{"formula": "LiTlS", "sg": "#156", "xc": "GGA-PBEsol", "remark": "without LO-TO splitting", "highest optical phonon frequency at Γ [1/cm]": 374}
{"formula": "SrAu2Sn2", "sg": "#139", "xc": "optPBE-vdW", "remark": "without LO-TO splitting", "highest optical phonon frequency at Γ [1/cm]": 130}
{"formula": "Ti4Ni4In2BiSb", "sg": "#82", "case": "-1% biaxial strain in the (001) plane", "xc": "CHGNet 0.3.0 (machine-learned potential)", "remark": "without LO-TO splitting", "highest optical phonon frequency at Γ [1/cm]": 233}
{"formula": "Ag2HgGeTe4", "sg": "#82", "case": "-0.75% biaxial strain in the (001) plane", "xc": "r²SCAN", "remark": "without LO-TO splitting", "highest optical phonon frequency at Γ [1/cm]": 210}